Simulation summary

HSE06 hybrid DFT predicts that La2VAsO8 (space group I-4m2) has an onset of strong absorption (10 per μm) of 5.568 eV, a reflectance at 589 nm of 9.354 %, a refractive index at 589 nm of 1.881, an extinction coefficient at 589 nm of 0.000, a refractive index at 193 nm of 2.098 and an extinction coefficient at 193 nm of 0.365.

HSE06 hybrid DFT gives Al<sub>6</sub>AsN<sub>5</sub> (space group P31m) an onset of strong absorption (10 per μm) of 4.978 eV, a reflectance at 589 nm of 15.87 %, a refractive index at 589 nm of 2.324, an extinction coefficient at 589 nm of 0.000, a refractive index at 193 nm of 2.502 and an extinction coefficient at 193 nm of 1.323.

evGW0@r²SCAN predicts that CaGe<sub>4</sub>O<sub>10</sub>Sr (space group P1) has an onset of strong absorption (10 per μm) of 6.280 eV, a reflectance at 589 nm of 8.741 %, a refractive index at 589 nm of 1.839, an extinction coefficient at 589 nm of 0.000, a refractive index at 193 nm of 2.169 and an extinction coefficient at 193 nm of 0.176.

r2SCAN meta-GGA gives Mg2SnGe3O6 (space group Cm) an onset of strong absorption (10 per μm) of 2.772 eV, a reflectance at 589 nm of 18.41 %, a refractive index at 589 nm of 2.503, an extinction coefficient at 589 nm of 0.000, a refractive index at 193 nm of 1.646 and an extinction coefficient at 193 nm of 1.111.

HSE12 predicts that C<sub>6</sub>SiSn (space group I-4) has an onset of strong absorption (10 per μm) of 4.448 eV, a reflectance at 589 nm of 22.52 %, a refractive index at 589 nm of 2.807, an extinction coefficient at 589 nm of 0.000, a refractive index at 193 nm of 3.630 and an extinction coefficient at 193 nm of 1.132.

evGW0@r²SCAN predicts that Ga<sub>4</sub>InSb<sub>5</sub> (space group Imm2) has an onset of strong absorption (10 per μm) of 2.037 eV, a reflectance at 589 nm of 41.40 %, a refractive index at 193 nm of 1.012 and an extinction coefficient at 193 nm of 2.650.

r2SCAN meta-GGA predicts that Ag<sub>2</sub>S<sub>3</sub>Si (space group Cmc2<sub>1</sub>) has an onset of strong absorption (10 per μm) of 2.822 eV, a reflectance at 589 nm of 22.75 %, a refractive index at 589 nm of 2.824, an extinction coefficient at 589 nm of 0.006, a refractive index at 193 nm of 2.324 and an extinction coefficient at 193 nm of 1.436.

GGA-PBEsol predicts that a neutral sulfur-site vacancy (V<sub>S</sub>) (next to 1 Ga, 1 Mg and 2 Y) in GaMgS<sub>4</sub>Y (space group Imma) (periodic cell with 28 atoms) has an onset of strong absorption (10 per μm) of 2.371 eV, a reflectance at 589 nm of 25.05 %, a refractive index at 589 nm of 2.963, an extinction coefficient at 589 nm of 0.326, a refractive index at 193 nm of 2.318 and an extinction coefficient at 193 nm of 1.830.

r2SCAN meta-GGA predicts that AlRbSe<sub>2</sub> (space group C2/c) has an onset of strong absorption (10 per μm) of 4.324 eV, a reflectance at 589 nm of 12.88 %, a refractive index at 589 nm of 2.119, an extinction coefficient at 589 nm of 0.000, a refractive index at 193 nm of 2.409 and an extinction coefficient at 193 nm of 1.710.

N12 gives S<sub>3</sub>SeZn<sub>4</sub> (space group Cm) an onset of strong absorption (10 per μm) of 3.583 eV, a reflectance at 589 nm of 20.89 %, a refractive index at 589 nm of 2.683, an extinction coefficient at 589 nm of 0.035, a refractive index at 193 nm of 2.432 and an extinction coefficient at 193 nm of 2.549.

rev-vdW-DF2 gives Mo3WS4Se4 (space group Pm) an onset of strong absorption (10 per μm) of 1.800 eV, a reflectance at 589 nm of 46.47 %, a refractive index at 589 nm of 5.108, an extinction coefficient at 589 nm of 0.929, a refractive index at 193 nm of 1.433 and an extinction coefficient at 193 nm of 2.158.

MN15 gives O<sub>6</sub>SnSr<sub>4</sub> (space group R-3c) an onset of strong absorption (10 per μm) of 6.895 eV, a reflectance at 589 nm of 7.978 %, a refractive index at 589 nm of 1.787, an extinction coefficient at 589 nm of 0.000, a refractive index at 193 nm of 2.133 and an extinction coefficient at 193 nm of 0.099.

r²SCAN0 predicts that AsCoP (space group P2<sub>1</sub>/c) has an onset of strong absorption (10 per μm) of 1.952 eV, a reflectance at 589 nm of 48.37 %, a refractive index at 589 nm of 5.412, an extinction coefficient at 589 nm of 0.904, a refractive index at 193 nm of 1.986 and an extinction coefficient at 193 nm of 2.938.

HSE06 hybrid DFT predicts that GeIn<sub>2</sub>N<sub>4</sub>Zn (space group Fmm2) has an onset of strong absorption (10 per μm) of 2.284 eV, a reflectance at 589 nm of 22.09 %, a refractive index at 589 nm of 2.737, an extinction coefficient at 589 nm of 0.295, a refractive index at 193 nm of 2.404 and an extinction coefficient at 193 nm of 0.894.

SCAN gives Al<sub>3</sub>BaH<sub>3</sub>Ra<sub>2</sub>Si<sub>3</sub> (space group R3) an onset of strong absorption (10 per μm) of 1.536 eV, a reflectance at 589 nm of 43.00 %, a refractive index at 589 nm of 4.443, an extinction coefficient at 589 nm of 1.246, a refractive index at 193 nm of 0.914 and an extinction coefficient at 193 nm of 1.750.

B3LYP predicts that Ge<sub>4</sub>PbSi<sub>10</sub>Sn (space group Amm2) has an onset of strong absorption (10 per μm) of 2.925 eV, a reflectance at 589 nm of 33.75 %, a refractive index at 589 nm of 3.773, an extinction coefficient at 589 nm of 0.019, a refractive index at 193 nm of 1.442 and an extinction coefficient at 193 nm of 3.353.

GGA-PBEsol gives Mg<sub>2</sub>SeTe (space group P4/mmm) an onset of strong absorption (10 per μm) of 2.902 eV, a reflectance at 589 nm of 28.34 %, a refractive index at 589 nm of 3.276, an extinction coefficient at 589 nm of 0.019, a refractive index at 193 nm of 1.750 and an extinction coefficient at 193 nm of 2.781.

rev-vdW-DF2 predicts that In2AlGaO6 (space group Cm) has an onset of strong absorption (10 per μm) of 3.374 eV, a reflectance at 589 nm of 13.72 %, a refractive index at 589 nm of 2.174, an extinction coefficient at 589 nm of 0.065, a refractive index at 193 nm of 2.063 and an extinction coefficient at 193 nm of 0.679.

r²SCAN50 gives Mg<sub>4</sub>S<sub>3</sub>Te (space group P-4m2) an onset of strong absorption (10 per μm) of 6.843 eV, a reflectance at 589 nm of 9.765 %, a refractive index at 589 nm of 1.909, an extinction coefficient at 589 nm of 0.000, a refractive index at 193 nm of 2.474 and an extinction coefficient at 193 nm of 0.078.

r²SCAN+D3(BJ) predicts that AgGaP<sub>2</sub>S<sub>2</sub>Se<sub>4</sub> (space group C2) has an onset of strong absorption (10 per μm) of 2.526 eV, a reflectance at 589 nm of 27.42 %, a refractive index at 589 nm of 3.186, an extinction coefficient at 589 nm of 0.190, a refractive index at 193 nm of 2.486 and an extinction coefficient at 193 nm of 1.786.

GGA-PBEsol gives HfMgO<sub>5</sub>Ti (space group Cmc2<sub>1</sub>) an onset of strong absorption (10 per μm) of 3.734 eV, a reflectance at 589 nm of 15.12 %, a refractive index at 589 nm of 2.273, an extinction coefficient at 589 nm of 0.000 and a refractive index at 193 nm of 2.473.

GGA-PBEsol predicts that Mg3Cd2BeS3Te3 (space group Cm) has an onset of strong absorption (10 per μm) of 3.070 eV, a reflectance at 589 nm of 23.08 %, a refractive index at 589 nm of 2.843, an extinction coefficient at 589 nm of 0.124, a refractive index at 193 nm of 1.863 and an extinction coefficient at 193 nm of 2.196.

rev-vdW-DF2 gives Bi7SbO4S8 (space group I4mm) an onset of strong absorption (10 per μm) of 1.417 eV, a reflectance at 589 nm of 47.32 %, a refractive index at 589 nm of 4.364, an extinction coefficient at 589 nm of 2.089, a refractive index at 193 nm of 0.994 and an extinction coefficient at 193 nm of 1.830.

GGA-PBEsol predicts that galena (PbS) (space group Fm-3m) has an onset of strong absorption (10 per μm) of 0.694 eV, a reflectance at 589 nm of 51.33 %, a refractive index at 589 nm of 5.379, an extinction coefficient at 589 nm of 1.874, a refractive index at 193 nm of 1.127 and an extinction coefficient at 193 nm of 1.668. Experimentally, PbS (Fm-3m) has a refractive index of 3.88 (at 413.3 nm).